DFT results

* Pca2₁ ZrO2, biaxial strain +2% in the (111) film plane, domain-wall-free switching along the path that swaps polar and spacer layers: LDA (remark: not checked against measurements) spontaneous polarization Ps (half the switched charge along c) 51.2 μC cm⁻²
* GaN (wurtzite, P6_3mc), (0001) film, -3% biaxial strain, homogeneous polarization switching via the h-BN-like structure: LDA spontaneous polarization Ps (half the switched charge along c) 150.0 μC cm⁻²